DFT results

- LaPd2Hg3 (P6/mmm): r²SCAN crystal density 11.99 g/cm³, formation energy with respect to competing phases 96 meV/atom, cohesive energy (E_coh) 2.69 eV atom⁻¹, total DOS at the Fermi energy 0.66 per eV per atom
- Pb3MoO6 (Cmc21), (100)-oriented surface: r²SCAN E_surf 0.20 J m⁻²
- La3Th (Pm-3m): r²SCAN formation energy from the elements 0.06 eV atom⁻¹
- HfTaNb2C2N2 (I4/mmm): isotropic Eliashberg theory in PBEsol isotropic Eliashberg Tc 16.6 K
- CuO (C2/c): r²SCAN+U formation energy from the elements -0.78 eV atom⁻¹; vs expt.: CuO (monoclinic, C2/c): formation enthalpy -155 kJ/mol (298 K)
- Mg3B4O (R-3m): isotropic Eliashberg theory in PBEsol isotropic Eliashberg Tc 9.9 K
- FeCo4Al3 (P4/mmm): r²SCAN (remark: the magnetic order is undecided) net spin moment 0.68 μB/atom
- indium pyrosilicate (In2Si2O7) (P41212): DD-RSH-CAM with spin-orbit coupling calculated E_gap 6.37 eV